crystal & space group & case & method & remark & formation energy [eV per atom] & measured \\
\hline
GaIn$_3$TeSe$_3$ & Cm, monoclinic & - & PBE+D3(BJ) & - & -0.4 & - \\
BiSbSeTe2 & R3m & - & PBE+D3(BJ) & - & -0.2 & - \\
SiSeS & - & nanosheet & r2SCAN & - & -0.6 & - \\
PbCs$_2$GeI$_6$ & P4/m, tetragonal & - & PET-MAD-S 1.6 (machine-learned potential) & - & -1.2 & - \\
ordered Al$_{0.5}$Ga$_{0.5}$Sb & C222, orthorhombic & - & PBE & - & 0.1 & - \\
wurtzite indium(III) arsenide & P6$_3$mc, hexagonal & - & r2SCAN+rVV10 & doubtful: it includes the strain energy of another functional's geometry & -0.4 & InAs (F-43m): formation enthalpy = -58.6 kJ/mol (298 K) \\
ordered SnS$_{1.5}$Se$_{0.5}$ & C2/m, monoclinic & - & PBE+D3(BJ) & - & -0.5 & - \\
SrGeMoO$_6$ & P312, trigonal & - & PBE & - & -2.1 & - \\
PdRb$_2$Te$_2$ & Immm, orthorhombic & - & SevenNet-l3i5 (machine-learned potential) & - & -0.8 & - \\
GeSb$_2$Se$_2$Te$_2$ & R3m, rhombohedral & nanosheet, thickness 1 layer & rev-vdW-DF2 & - & 0.0 & - \\
half-Heusler NiMnAs & - & - & SevenNet-0 (machine-learned potential) & - & -0.2 & - \\
ordered WTe$_{0.75}$S$_{1.25}$ & - & nanosheet & r2SCAN & doubtful: it includes the strain energy of another functional's geometry & -0.5 & - \\
ordered ZnSe$_{0.5}$Te$_{0.5}$ & Pmn2$_1$, orthorhombic & - & LDA & doubtful: it includes the strain energy of another functional's geometry & -0.5 & - \\
ZrW$_3$GeSi$_4$ & Cm, monoclinic & - & PBEsol & - & -0.2 & - \\
Bi$_2$AgS$_3$Br & P2$_1$/m, monoclinic & - & rSCAN & doubtful: it includes the strain energy of another functional's geometry & -0.5 & - \\
NbSb$_2$ (niobium diantimonide) & C2/m, monoclinic & - & RPBE & doubtful: it includes the strain energy of another functional's geometry & -0.2 & - \\